DFT results

At the GGA-PBE level, RhBe (Pm$\bar{3}$m) shows a crystal density of 8.65 g/cm^3, an energy above the convex hull of competing phases of -220 meV atom⁻¹, a cohesive energy (E$_{coh}$) of 5.33 eV/atom and an electronic DOS g(E$_{F}$) of 0.70 per eV per atom. In the lab, it shows a density of 9.036 g/cm³ (X-ray density).
At the r2SCAN meta-GGA level, YAsSe (P4/nmm) shows a crystal density of 6.03 g/cm^3, an energy above the convex hull of competing phases of 22 meV atom⁻¹, a cohesive energy (E$_{coh}$) of 4.81 eV/atom and an electronic DOS g(E$_{F}$) of 0.12 per eV per atom.
According to r2SCAN meta-GGA, CaScMg$_{6}$B$_{4}$ (P3m1) has a crystal density of 2.26 g/cm^3, an energy above the convex hull of competing phases of 90 meV atom⁻¹, a cohesive energy (E$_{coh}$) of 3.68 eV/atom and an electronic DOS g(E$_{F}$) of 0.37 per eV per atom.
According to r2SCAN+rVV10, LiSr$_{2}$CuSb$_{2}$ (P$\bar{6}$m2) has a crystal density of 5.10 g/cm^3, an energy above the convex hull of competing phases of 24 meV atom⁻¹ and a cohesive energy (E$_{coh}$) of 3.50 eV/atom.
At the r2SCAN+rVV10 level, ZnGa$_{2}$SiP$_{4}$ (Pmc2$_{1}$) shows a crystal density of 3.81 g/cm^3 and a cohesive energy (E$_{coh}$) of 3.79 eV/atom.
According to r2SCAN+rVV10, NaRu$_{2}$As$_{2}$ (I4/mmm) has a crystal density of 7.06 g/cm^3, an energy above the convex hull of competing phases of 22 meV atom⁻¹, a cohesive energy (E$_{coh}$) of 4.53 eV/atom and an electronic DOS g(E$_{F}$) of 0.47 per eV per atom.
According to r2SCAN meta-GGA, PtZnAs (F$\bar{4}$3m) has a crystal density of 10.53 g/cm^3, an energy above the convex hull of competing phases of 178 meV atom⁻¹, a cohesive energy (E$_{coh}$) of 3.71 eV/atom and an electronic DOS g(E$_{F}$) of 0.38 per eV per atom.
At the r2SCAN+rVV10 level, Hg$_{2}$NbCl$_{7}$ (I$\bar{4}$m2) shows a crystal density of 4.66 g/cm^3, an energy above the convex hull of competing phases of 51 meV atom⁻¹ and a cohesive energy (E$_{coh}$) of 2.94 eV/atom.
At the r2SCAN meta-GGA level, LuTa$_{2}$B$_{6}$ (P6/mmm) shows a crystal density of 11.53 g/cm^3, an energy above the convex hull of competing phases of 18 meV atom⁻¹, a cohesive energy (E$_{coh}$) of 7.18 eV/atom and an electronic DOS g(E$_{F}$) of 0.19 per eV per atom.
According to r2SCAN meta-GGA, W4Ir (I4/m) has a crystal density of 19.67 g/cm^3, a cohesive energy (E$_{coh}$) of 7.67 eV/atom and an electronic DOS g(E$_{F}$) of 1.006 per eV per atom.
According to vdW-DF-cx, 3R-tantalum disulphide (R3m) has a crystal density of 7.14 g/cm^3 and an electronic DOS g(E$_{F}$) of 0.77 per eV per atom. Experimentally, TaS2 (phase not stated) has a density of 6.86 g/cm³.
At the r2SCAN meta-GGA level, RhPb$_{2}$ (I4/mcm) shows a crystal density of 12.92 g/cm^3, an energy above the convex hull of competing phases of 12 meV atom⁻¹, a cohesive energy (E$_{coh}$) of 3.80 eV/atom and an electronic DOS g(E$_{F}$) of 0.49 per eV per atom.